{"formula": "monoclinic ZrO2", "sg": "P21/c", "case": "interstitial F next to interstitial H, charge +1, spin 1/2, about C1 symmetry, nucleus: Zr with 7 O at 2.06 to 2.27 Å, 3.06 Å from the atom with the most spin", "xc": "PBEsol on HSE06 geometries", "remark": "the isotropic part is numerically unsure by about 3 MHz; the isotropic part lacks core polarization", "⁹¹Zr Fermi contact term A_iso [MHz]": 1.56}
{"formula": "HfZrO4 (HZO)", "sg": "Pc", "case": "oxygen divacancy (V_O–V_O), polar orthorhombic phase, Hf and Zr in alternate (001) planes, charge -1, spin 1/2, on the O site with 2 Hf and 2 Zr at a mean 2.19 Å and the O site with 2 Hf and 2 Zr at a mean 2.19 Å, about C1 symmetry, nucleus: Zr with 6 O at 2.09 to 2.33 Å, 3.44 Å from the atom with the most spin", "xc": "DD-PBE0 on HSE06 geometries", "remark": "hardly checked against measurements for such a metal; this charge is never the stable one; much of the isotropic part may be the PAW potential's error; the isotropic part is numerically unsure by about 3 MHz; the orbital term is left out, and may be large; the isotropic part lacks core polarization", "⁹¹Zr Fermi contact term A_iso [MHz]": 13.1}